S adsorbed on clean Rh(111), coverage 5.4 nm⁻², surface unit cell of 0.75 nm²; r2SCAN+rVV10 (remark: from a provisional projection; r2SCAN+rVV10's magnetism here may be an artefact); mean S-Rh ICOHP (added S bonded to 3 Rh, in an fcc hollow) -3.34 eV; mean S-Rh bond order ICOBI (added S bonded to 3 Rh, in an fcc hollow) 0.57